Simulation summary

Task: estimate the HSE06 result for an Y_Ga center in zinc-blende gallium arsenide (electrically neutral) (remark: from a small supercell, whose images affect the defect strongly).
Answer: distance from Y to As (the 4 nearest As) 2.70 Å and stretching force constant between Y and As (the 4 nearest As) 7.5 eV/Å²